Q: What does r²SCAN give for an O atom (bonded to 1 In, 1 Ga and 2 Zn at 1.86 to 2.21 Å) in amorphous In-Ga-Zn oxide (In:Ga:Zn = 1:1:2) (defect-free, quenched sample 6) (remark: such values missed their lab check; a learned potential made the glass)?
A: The ¹⁷O C_Q is 3.47 MHz and the ηQ is 0.67.

Q: What does scalar-relativistic r2SCAN give for an isolated pair of neutral He and Pb atoms (lowest electronic state found)?
A: The HOMO energy at 1.4 Å is -4.38 eV, the HOMO energy at 1.5 Å is -4.32 eV, the HOMO energy at 1.6 Å is -4.26 eV, the HOMO energy at 1.8 Å is -4.20 eV, the HOMO energy at 2 Å is -4.18 eV and the HOMO energy at 2.2 Å is -4.17 eV.

Q: What does ωB97X-D3(BJ) give for gaseous SiMeI2⁻ (singlet, anion of: diiodo(methyl)silicon)?
A: The zero-point energy is 1.045 eV, the harmonic wavenumber of the lowest-frequency vibration is 68 1/cm and the highest harmonic vibrational frequency is 3140 1/cm.

Task: estimate the DD-r2SCAN result for the vacancy–F complex (VSn–FO) in rutile SnO2 (ground-state structure at each charge state q) (remark: not checked against measurements).
Answer: ε(3-/2-) − Ev 2.86 eV, linear pressure coefficient of ε(-2/-3) − E_VBM 7 meV/GPa and pressure coefficient of EC − ε(-2/-3) 47 meV/GPa

Task: estimate the DLPNO-CCSD(T)/CBS//B3LYP-D4 plus ωB97M-V/SMD solvation with no outer waters result for [Al(H2O)6]³⁺ + H3SiO4⁻ ⇌ [Al(H3SiO4)(H2O)5]²⁺ + H2O in water (ligand, in any protonation state: silicate) (remark: the same calculation in ωB97M-V/SMD missed its lab check; the method's mean absolute error on like measurements is 9.5 log units).
Answer: lg K for complex formation at 25 °C 19.6

Q: What does PBE0-D3(BJ)//ωB97X-D3(BJ) give for the gas-phase dissociation HiPr-amd → (CH3)2CHNC(CH3)NH + iPr (parent molecule: N,N'-diisopropylacetamidine) (remark: not checked against measurements)?
A: The bond strength (BDE, 0 K) is 3.25 eV.

Task: estimate the RPBE//rev-vdW-DF2 result for adsorbed cyclic CCCH2CHCHCCHCH on the IrAl(110) surface exposing both Al and Ir (remark: the same calculation in rev-vdW-DF2 missed its lab check).
Answer: energy of formation from CH4(g) and H2(g) 11.72 eV

Task: estimate the harmonic transition-state theory on optB88-vdW//rev-vdW-DF2 result for Nb(CH3)3Cl2* → Nb(CH3)2Cl2* + CH3* on Si-terminated NbSi2(10-12) (remark: the same calculation in rev-vdW-DF2 missed its lab check on barriers; the surface itself rearranges).
Answer: log10 of the reverse rate constant in s⁻¹ at 300 °C, per site at unit coverages -2.6

Task: estimate the LAK on r2SCAN geometries result for an O atom (bonded to 3 Ga; 2.59 Å from the defect) at an O vacancy holding two H (charge 0; as two H on metals; the missing O was bonded to 3 Ga; nearest metals Ga at 1.6 Å, Ga at 1.8 Å, Ga at 2.7 Å, Ga at 2.8 Å and Ga at 3.4 Å) in non-crystalline Ga2O3 (remark: such values missed their lab check; a learned potential made the glass).
Answer: ¹⁷O C_Q 6.21 MHz

Q: What does r²SCAN give for interstitial H (charge -1) in amorphous phase of In-Ga-Zn-O with 3:1:2 cation stoichiometry (remark: not checked against measurements; a learned potential made the glass; without the cell's charged background, about 0.2 eV higher per unit of positive charge; with the core hole its sign may differ; some sites aren't minima in HSE06; some sites include a lasting rearrangement of the glass; most sites probably have a lower form)?
A: The initial-state O 1s core-electron binding energy shift (ΔCEBE) from the same atoms in the defect-free host, averaged over O within 4 Å of the defect, mean of 22 sites sampled is -0.10 eV, the initial-state O 1s core-electron binding energy shift (ΔCEBE) from the same atoms in the defect-free host, averaged over O within 4 Å of the defect, minimum of 22 sites sampled is -0.26 eV and the initial-state O 1s binding energy shift (averaged over O atoms within 4 Å of the defect, relative to the same atoms in the defect-free structure, maximum of 22 sites) is 0.01 eV.

Task: estimate the RPBE//r2SCAN+rVV10 result for the etch step *MoOCl + *Cl → MoOCl2(g) (the Mo is an adatom, and takes Cl from the terrace) on Mo(110) with 5.4×10¹⁴ Cl/cm² on its terrace (surface area of 1.12 nm² per cell) (remark: not checked against measurements).
Answer: reaction barrier 0.11 eV and reverse barrier from the adsorbed products 0.14 eV

Q: What does HSE06-D3(BJ)//r2SCAN+rVV10 give for the reaction [CHO2]* + Hf(NMe2)4 → NMe2* + [CHO2]Hf(NMe2)3 (Hf(NMe2)4 = tetrakis(dimethylamido)hafnium) at a full inhibitor layer of HCOOH (bound by HCOOH + NH2* → CHO2* + NH3; 4.3 per nm²) on amorphous Si3N4, surface groups: 4.3 NH2/nm² + 4.3 NH/nm² (A = 1.16 nm² per cell) (remark: not checked against measurements; an unconfirmed saddle; its edge-sharing tetrahedra may be unusually reactive; one patch of a glass that a learned potential made; other bonds change too; the slab has a lower form)?
A: The energy of the transition state with respect to the separated reactants is -0.18 eV and the activation energy from the adsorbed state is 0.84 eV.

Task: estimate the GGA-PBEsol result for Al-doped rutile TiO2 with 2 Al replacing Ti and 1 O vacancy per 8 formula units (lowest arrangement found, (101) film at 0% biaxial strain, space group Cm, the ideal rutile cell's axes) (remark: the same calculation in r2SCAN+rVV10 missed its lab check; r2SCAN+rVV10 missed a lab check of how strain shifts anatase's soft mode; undoped rutile TiO2 comes out much too soft).
Answer: a-axis soft-mode frequency 264 1/cm, soft-mode frequency (E ∥ b) 264 1/cm, soft-mode frequency (E ∥ c) 129 1/cm, Δε_soft/ε_ion along a 0.16, proportion of the ionic dielectric response along b arising from the soft phonon 0.17 and Δε_soft/ε_ion along c 0.41

Task: estimate the r2SCAN-D4/SMD//B3LYP-D4 result for SiH(GeH3)(OH)–GeH3 + H2O (aqueous Si–Ge cleavage, SiGe cluster model) (extra explicit H2O: 3, medium: pure water, mechanism: direct with no adduct) (remark: this method missed its lab check; the change with temperature is unreliable; ωB97M-V's barriers for Ge and SiGe are far above those from measured etch rates).
Answer: log10(k_Eyring/s⁻¹) per bond at 80 °C in pure water 0.0 and log10(k_Eyring/s⁻¹) per bond at 160 °C in pure water 0.8

Task: estimate the GGA-PBEsol result for a Si self-interstitial (Si_{i}) in Ru2Si (Pnma) (remark: not checked against measurements).
Answer: effective E_f of the defect in stoichiometric material at 300 °C 3.13 eV

Q: What does r²SCAN give for GaN (P63mc) (wurtzite phase, under negative hydrostatic pressure)?
A: The length of the most stretched Ga–N bond at 0% mean linear strain is 1.955 angstrom, the length of the most stretched Ga–N bond at 0.8% mean linear strain is 1.971 angstrom, the length of the most stretched Ga–N bond at 2% mean linear strain is 1.995 angstrom, the length of the most stretched Ga–N bond at 4% mean linear strain is 2.038 angstrom, the length of the most stretched Ga–N bond at 6% mean linear strain is 2.079 angstrom and the length of the most stretched Ga–N bond at 8% mean linear strain is 2.119 angstrom.

Task: estimate the r²SCAN result for interstitial C at the coincidence interface of tetragonal MoSi2(110) with β-Si3N4(0001) (most stable solute position, Γ = 1/0.53 atoms/nm², 3:1 interface supercell, twisted by 29.9°, Si3N4 lattice strained 3.1% and 2.8%) (remark: an idealized interface, with no sites tried inside the Si3N4).
Answer: shortest C-Si distance from the solute 1.85 angstrom, shortest C-Mo distance from the solute 2.12 angstrom, Bader charge on the C solute atom -2.27 e, m_Hirshfeld of the C solute 0.00 Bohr magnetons and C solute Voronoi volume 9.8 Å^3

Q: What does one-shot HSE06 on r2SCAN+rVV10 orbitals and geometries give for a free-standing (110) film of 8 cation layers cut from monoclinic (P21/c) HfO2 (with 1 HF taken up on each face per 38 Å² cell) (remark: not checked against measurements; sensitive to the arrangement of H)?
A: The IE shift vs. bare film (from bulk Ev, avg. of both faces) is 1.56 eV.

Q: What does r2SCAN molecular dynamics give for the Si recoil in SiO2 (α-quartz structure, PKA coordinated by 4 O, 180-atom supercell, T = 0 K, recoil directed toward a bonded neighbor ~3° off that bond axis, 3° from the direction to a bonded atom and 109° from the c axis, impact parameter 0.1 Å to the O atom 1.6 Å ahead) (remark: this method missed its lab check in oxides; from the kinematics of one head-on collision with a free atom)?
A: The minimum hydrogen ion kinetic energy to reach the recoil threshold for any stable defect is 212 eV, the minimum helium ion kinetic energy to reach the recoil threshold for any stable defect is 65.0 eV, the minimum boron ion kinetic energy to reach the recoil threshold for any stable defect is 35.4 eV, the minimum fluorine ion kinetic energy to reach the recoil threshold for any stable defect is 29.5 eV, the minimum argon ion kinetic energy to reach the recoil threshold for any stable defect is 29.3 eV and the minimum arsenic ion kinetic energy to reach the recoil threshold for any stable defect is 35.8 eV.

Q: What does r2SCAN+rVV10//rev-vdW-DF2 give for atomic Al adsorbed on Al/Sc-terminated Al3Sc(111) precovered with 16.4 Al per nm² (in-plane cell area 1.16 nm²) (remark: the same calculation in rev-vdW-DF2 missed its lab check on clean surfaces; the surface itself rearranges; the layer rearranges into a lower form than its reference; an adsorbed state may be short-lived)?
A: The formation energy relative to Al(s) is 0.46 eV and the change in E_ads with respect to the pristine surface (positive = less strongly bound) is 0.42 eV.

Q: What does BEEF-vdW on rev-vdW-DF2 geometries give for an ordered monolayer of the thiol C12H10S (R-SH → RS* + ½ H2, R = biphenyl-4-yl) on Ag(111) (clean surface) (molecular coverage 3.47 nm⁻², 1 per periodic cell) (remark: this kind of calculation missed its lab check; without the metal adatoms that real thiolates bind; such changes were mostly too negative)?
A: The overlayer-induced change in work function ΔW is -0.24 eV.

Task: estimate the r2SCAN ΔSCF result for a metal with a share of the trapped electrons at an O vacancy (charge 0) in melt-quenched amorphous InGaZnO4 (quench rate 3 K/ps) (remark: not checked against measurements; a learned potential made the glass).
Answer: site-averaged Ga 2p CLS (19 Ga sites, site BE minus mean Ga BE in the defect-free film) -0.40 eV, minimum Ga 2p core-level binding-energy shift over 19 Ga sites (relative to the Ga mean in the defect-free film) -0.91 eV, Ga 2p chemical shift with respect to the average Ga 2p binding energy in the defect-free film, highest of 19 sites where that atom is gallium 0.09 eV and 1-sigma scatter of the Ga 2p core-electron binding energy shift (ΔCEBE) across 19 sites where the atom concerned is gallium 0.27 eV

Task: estimate the RPBE on rescaled r2SCAN geometries result for a free-standing 0.46 nm diameter [10-10] nanowire of TaN (P-6m2) (8 atoms per repeat, as Ta4N4, 300 K, current along the wire) (remark: not checked against measurements; partly reconstructed from the ideal cut; gapped, so only thermal carriers conduct and the value is very unsure).
Answer: ballistic conductance 0.000 G₀, ballistic Landauer conductance per cross-sectional area G/A 0.000 ×10¹⁵ S/m², per-area ballistic conductance ratio (G/A)/(G/A)_bulk 0.0005 and electrical conductivity normalized to the bulk value for the same constant relaxation time 0.0001

Q: What does PBEsol at r2SCAN's lattice give for Mg on Al's site next to interstitial H in α-Al2O3 (R-3c) (charge 0, C1 symmetry, local vibrational mode: the 3rd highest of 3, a bend or wag of H across its bond to O)?
A: The harmonic wavenumber is 1029 1/cm.

Q: What does ωB97X-D3(BJ) give for the gas-phase reaction Hf(CH3O)3Cp + SiH(NH2)3 → HfH(CH3O)2Cp + Si(NH2)3(OCH3) (second reactant: a molecular model of a hydride on nitride; surface modeled: silicon nitride) (remark: another of the model's groups binds in the highest saddle, which may lie too low)?
A: The ΔS‡(298 K, 1 bar) relative to separated reactants on the singlet surface is -239.8 J/(mol K) and the zero-point energy of the singlet transition state relative to the separated reactants is 13.6 kJ/mol.

Q: What does r2SCAN + Boltzmann transport give for osbornite (TiN) (remark: this method missed its lab check; the mean free path is too short for Boltzmann transport to be reliable)?
A: The electron mean free path λ at 295 K, from the ρλ product and the phonon-limited resistivity is 3.66 nm and the current-weighted electron mean free path at 295 K is 3.82 nm.

Q: What does RPBE + defect scattering theory give for off-center H on Si's site in NiSi (Pnma) (remark: not checked against measurements)?
A: The orientationally averaged specific residual resistivity (dilute limit) is 10.1 μΩ cm per at.%.

Q: What does RPBE give for PdY (Cmcm) (remark: not checked against measurements)?
A: The ballistic conductance per unit area across the (111) plane is 0.645 ×10¹⁵ S/m² and the orientation-averaged ballistic conductance per unit area is 0.583 ×10¹⁵ S/m².

Task: estimate the LAK on r2SCAN geometries result for a Ga atom (bonded to 4 O at 1.83 to 1.92 Å) in amorphous In-Ga-Zn oxide (In:Ga:Zn = 1:3:6) (defect-free, quenched sample 4) (remark: such values missed their lab check; a learned potential made the glass).
Answer: C_Q (e²qQ/h) of ⁷¹Ga -10.9 MHz

Task: estimate the RPBE result for B11 CuTi.
Answer: lattice parameter along the a axis 3.154 angstrom and cell length c 5.984 angstrom
Experimentally, it has a = 3.118, c = 5.921 Å (θ-CuTi).

Task: estimate the RPBE ΔSCF on r2SCAN+rVV10 geometries result for an O atom (in CO; bonded to C) of reacted COS (split into CO (on Ru) and S (on Ru)) on adsorbate-free Ru (0001) facet (areal coverage of 0.99 per square nanometer) (remark: its lab check passed, but had no case like this; other products may be lower).
Answer: binding energy of the O 1s photoemission line (zero at the Fermi level, calibrated using one measured line) 531.70 eV

Task: estimate the rev-vdW-DF2 result for the elementary step C2H4* + * → CH2CH* + H* on RuAl(100) with Al termination (remark: not checked against measurements).
Answer: energy of reaction with all species adsorbed separately 0.57 eV